First-principles data

HgZnBe₂Te₄ in I-4, no. 82 / DFT-HSE06 / theoretical band gap: 2.1 eV
WFe₂Be in Fm-3m, no. 225 / DFT-HSE06 / theoretical band gap: 0.0 eV
PbGaF₇ in P2₁/c, no. 14 / DD-r²SCANH with spin-orbit coupling / theoretical band gap: 5.9 eV
Al₃TaO₇ in P-1, no. 2 / DFT-HSE06 / theoretical band gap: 5.1 eV
Zr₃GeO₇ in P-1, no. 2 / r²SCANh / theoretical band gap: 3.3 eV
Sc₂GeO₅ in C2/c, no. 15 / DFT-HSE06 / theoretical band gap: 6.2 eV
kyanite (Al₂SiO₅) in P-1, no. 2 / DFT-HSE06 / theoretical band gap: 7.7 eV; vs measured: band gap = 9.4 eV (kyanite, 300 K, normal-incidence specular reflectance)
Mg₆PdTi₅Br₃₆ in P321, no. 150 / HSEsol / theoretical band gap: 2.3 eV